HSE06 run on Si (silicon), Pt–O complex (Pt(Si)–O(i)), charge +1, spin 1/2, about Cs symmetry, nucleus: Si with 4 Si at 2.35 to 2.37 Å, 5.89 Å from the atom with the most spin, mean of 2 alike (remark: probably depends on the cell's size; the isotropic part lacks core polarization) finished: ²⁹Si Fermi contact term = -4.87 MHz, silicon-29 dipolar hyperfine coupling constant (A∥ − A_iso)/2 = -1.89 MHz